Calculated properties

SrPdCuGe2(100) (space group I-4m2), 6.5 Å film | r²SCAN | surface energy 1.1 J/m2
Ti3WAl2 (space group P4/mmm), neutral Ti-on-W antisite, 24-atom cell | GGA-PBEsol | density of states within about 0.4 eV of the Fermi level 0.821 states/eV per atom
BiSb3O2S4 (space group Cm) | r²SCAN | onset of strong absorption (10 per μm) 2.086 eV | reflectance at 589 nm 36.85 % | refractive index at 589 nm 4.026 | extinction coefficient at 589 nm 0.490 | refractive index at 193 nm 1.333 | extinction coefficient at 193 nm 2.002
SrLaRu2Si2 (space group P4mm), V(La)^× defect, 24-atom cell, from the pure elements | SG4 | formation energy 3.0 eV